{"formula": "amorphous HfO2 on amorphous SiO2", "case": "Hf atom (bonded to 5 O at 1.94 to 2.15 Å; 2.2 Å from the defect's centre; 0.8 Å into the amorphous HfO2 from the interface) at an O vacancy (charge +1; spin moment 1 μB; 2.7 Å into the amorphous HfO2 from the interface) in a stack", "xc": "PBEsol ΔSCF on HSE06 geometries", "remark": "atoms' shifts narrowly missed their lab check; one small model of the interface; the mean of any spin-split line; includes a wider rearrangement of the stack; includes a move of the unpaired electrons, which photoemission may not show; the frozen core made Hf's shifts 21% too large in test molecules", "ΔEB(Hf 4f) relative to the same atom in the defect-free system [eV]": -0.13}
{"formula": "InGaZnO4", "sg": "P2/m", "case": "Pt on Ga's site, with its cations ordered, net spin 1 μB at charge 0 and 0 μB at charge -1", "xc": "HISS", "remark": "such values missed their lab check", "emission linewidth at 0 K for hole capture by the -1 charge state [eV]": 0.47}
{"formula": "adsorbed O atom on the bare (111) surface of nickel", "case": "adsorbate surface density 1.20 × 10¹⁸ m⁻²", "xc": "rev-vdW-DF2", "remark": "the same calculation in r2SCAN+rVV10 missed its lab check", "adsorption energy E_ads (negative = exothermic) [eV]": -5.56, "E_ads (vs. ½ O2) [eV]": -2.48}
{"formula": "gas-phase dissociative ionization e⁻ + SnMeI2 → SnI2⁺ (rearranged) + CH3 + 2 e⁻", "xc": "r2SCAN-D4//ωB97X-D3(BJ)", "remark": "not checked against measurements", "0 K thermochemical threshold energy [eV]": 9.68}
{"formula": "IrAl(110)/wz-AlN(0001)/IrAl(110) stack in short circuit", "case": "8 cation planes thick, CsCl-type IrAl strained to fit the film, abrupt single-domain model, at the interface that the polarization points away from", "xc": "r2SCAN+rVV10", "remark": "not checked against measurements; the electrode is strained by up to 5.8%", "distance between the film's outermost cation plane and the first electrode plane [Å]": 2.60, "rumpling of the electrode's first atomic plane [Å]": 0.48, "Bader charge per unit area of the electrode half nearer the interface [e/nm²]": 4.77, "average Bader charge of the film's outermost N atoms [e]": -2.24, "greatest out-of-plane protrusion of the film's N atoms past its interfacial cation layer [Å]": 0.67}
{"formula": "bare (10-10) face of hexagonal wurtzite ZnO", "case": "reaction Zn(OiPr)2* + 2 H* (on O) → Zn vacancy holding 2 H + Zn(OiPr)2(g) at a top Zn atom (originally bonded to 3 O), cell area 1.34 nm²", "xc": "r2SCAN+rVV10", "remark": "not checked against measurements", "etch product desorption energy [eV]": 3.98}
{"formula": "bare NiSi(010), in the setting Pnma, whose b is the shortest axis", "case": "surface Si atom (bonded to 4 Ni and Si, and to O of the adsorbate; 0.2 Å above the adsorbate-free surface's top heavy atom; one of 2 alike) beside reacted H2O2 (split into 2 × OH (on Si)), coverage 0.89 per nm²", "xc": "RPBE ΔSCF on r2SCAN+rVV10 geometries", "remark": "its lab check passed, but had no case like this; the thin slab distorts; the surface is metastable, as it has a lower form; other products may be lower", "Si 2p3/2 core-electron binding energy (CEBE) from EF on a scale anchored to one measured line [eV]": 99.84, "ΔBE(Si 2p3/2) vs. the substrate peak [eV]": 0.16}
{"formula": "reaction Al(CH3)2Cl(g) + SiH4(g) → Al(SiH3)(CH3)2(g) + HCl(g)", "xc": "transition-state theory with Eckart tunneling on CCSD(T)//ωB97X-D3(BJ)", "remark": "not checked against measurements", "log10 k at 100 °C (high-pressure limit, k in cm³ molecule⁻¹ s⁻¹)": -37.9, "log10 k at 200 °C (high-pressure limit, k in cm³ molecule⁻¹ s⁻¹)": -32.5, "log10 k at 300 °C (high-pressure limit, k in cm³ molecule⁻¹ s⁻¹)": -29.0, "log10 k at 400 °C (high-pressure limit, k in cm³ molecule⁻¹ s⁻¹)": -26.5}